Calculated properties

gaseous ZrCl2(OH)2 by PBE0-D3(BJ) => d_Zr-Cl (central atom-ligand bond) 2.359 Å, d_Zr-O (central atom-ligand bond) 1.891 Å, q<sub>IAO</sub> of the central Zr 1.50 e, atoms-in-molecules (AIM) charge of the central Zr atom 2.56 e
gaseous ZrClBr2⁻, triplet, anion of: dibromochlorozirconium by ωB97X-D3(BJ) (remark: a ground state's spin is unsure) => internuclear separation R(Zr–Cl) 2.422 Å, r(Zr-Br) (center to ligand) 2.603 Å, Br–Zr–Br angle 108 degrees, smallest Br–Zr–Cl bond angle 125 degrees, maximum bond angle θ(Br-Zr-Cl) 126 degrees
gaseous ZrCl2(NEtMe)⁻, singlet, anion of: dichloro(ethylmethylamido)zirconium by ωB97X-D3(BJ) => r(Zr-Cl) (center to ligand) 2.410 Å, internuclear separation R(Zr–N) 2.047 Å, Cl–Zr–Cl angle 124 degrees, smallest Cl–Zr–N bond angle 115 degrees, maximum bond angle θ(Cl-Zr-N) 120 degrees
intermediate complex in the gas-phase insertion reaction of ZrCl<sub>4</sub> with SiF<sub>2</sub> forming Zr(SiClF<sub>2</sub>)Cl<sub>3</sub>, singlet, with both the reactant and the product bonds by ωB97X-D3(BJ) => length of the Zr–Cl bond that is cleaved in the reaction 2.64 Å, Mayer bond order for the zirconium–chlorine bond that undergoes cleavage in the reaction 0.48, r(Zr–Si) for the bond made in the reaction 3.02 Å, Mayer bond order of the new Zr–Si bond made by the reaction 0.05, r(Si–Cl) for the bond made in the reaction 2.28 Å, Mayer bond order of the new Si–Cl bond made by the reaction 0.76
gaseous ZrCl2Br⁺, singlet, cation of: bromodichlorozirconium by ωB97X-D3(BJ) => r(Zr-Cl) (center to ligand) 2.250 Å, internuclear separation R(Zr–Br) 2.389 Å, Br–Zr–Cl interatomic angle 110 degrees, Cl–Zr–Cl angle 110 degrees
the product complex of the gas-phase silylation ZrCl4 + SiHCl3 → Zr(SiCl3)Cl3 + HCl, singlet by ωB97X-D3(BJ) => length of the Zr–Cl bond that is cleaved in the reaction 2.81 Å, Mayer bond order for the zirconium–chlorine bond that undergoes cleavage in the reaction 0.34, length of the H–Si bond that is cleaved in the reaction 2.85 Å, Mayer bond order for the hydrogen–silicon bond that undergoes cleavage in the reaction 0.00, r(Zr–Si) for the bond made in the reaction 2.67 Å, Mayer bond order of the new Zr–Si bond made by the reaction 0.74
prereaction complex for gas-phase formation of Zr(HCOO)Cl<sub>3</sub> and HCl from ZrCl<sub>4</sub> and HCOOH by protonolysis, total electron spin 0 by ωB97X-D3(BJ) => length of the Zr–Cl bond that is cleaved in the reaction 2.41 Å, Mayer bond order for the zirconium–chlorine bond that undergoes cleavage in the reaction 0.86, length of the H–O bond that is cleaved in the reaction 0.99 Å, Mayer bond order for the hydrogen–oxygen bond that undergoes cleavage in the reaction 0.88, r(Zr–O) for the bond made in the reaction 2.29 Å, Mayer bond order of the new Zr–O bond made by the reaction 0.28
gaseous ZrCl3(NMe2)⁺, doublet, cation of: trichloro(dimethylamido)zirconium by ωB97X-D3(BJ) (remark: a structure keeps a stray imaginary mode) => r(Zr-Cl) (center to ligand) 2.284 Å, internuclear separation R(Zr–N) 2.206 Å, smallest Cl–Zr–Cl bond angle 114 degrees, largest chlorine–zirconium–chlorine bond angle 115 degrees, smallest Cl–Zr–N bond angle 102 degrees, maximum bond angle θ(Cl-Zr-N) 106 degrees
the transition state of the gas-phase abstraction ZrCl4 + H → ZrCl3 + HCl, doublet path by ωB97X-D3(BJ) => distance between the Zr and Cl atoms of the bond being broken 2.71 Å, Mayer bond order (MBO) of the Zr–Cl bond being broken 0.44, H-Cl distance (forming bond) 1.34 Å, Mayer bond order of the forming H-Cl bond 0.78
gaseous ZrClBr2, name: dibromochlorozirconium by ωB97X-D3(BJ) => internuclear separation R(Zr–Cl) 2.326 Å, r(Zr-Br) (center to ligand) 2.472 Å, Br–Zr–Br angle 120 degrees, Br–Zr–Cl interatomic angle 120 degrees
gaseous ZrCl2(OH)2⁻, doublet, anion of: dichlorodihydroxozirconium by ωB97X-D3(BJ) => r(Zr-Cl) (center to ligand) 2.493 Å, r(Zr-O) (center to ligand) 1.996 Å, Cl–Zr–Cl angle 92 degrees, smallest Cl–Zr–O bond angle 94 degrees, maximum bond angle θ(Cl-Zr-O) 144 degrees, O–Zr–O angle 101 degrees
gaseous ZrClBr3⁻, doublet, anion of: tribromochlorozirconium by ωB97X-D3(BJ) => internuclear separation R(Zr–Cl) 2.408 Å, r(Zr-Br) (center to ligand) 2.565 Å, smallest Br–Zr–Br bond angle 102 degrees, largest bromine–zirconium–bromine bond angle 125 degrees, smallest Br–Zr–Cl bond angle 102 degrees, maximum bond angle θ(Br-Zr-Cl) 126 degrees